Computed values

When A-type Y2O3 (space group P-3m1) (-2% uniaxial strain along [11-20]) is calculated with B3PW91, the calculated direct band gap is 6.390 eV. In the lab, unstrained Y2O3 (Ia-3) shows a band gap of 5.6 eV (approximate value).
We ran DFT-HSE06 on Ba$_6$Mo$_2$N$_6$O (space group R$\bar{3}$, #148) and found that its calculated direct band gap is 1.610 eV and its hole effective mass (harmonic mean over directions) is 0.954 mₑ.
When MgZn$_6$S$_6$Se (space group R3m, #160) (pressure: 1.5 GPa) is calculated with SG4, the calculated direct band gap is 1.572 eV.
When GaBSb$_2$ (space group P$\bar{4}$m2, #115) is calculated with DFT-HSE06, the calculated direct band gap is 0.609 eV.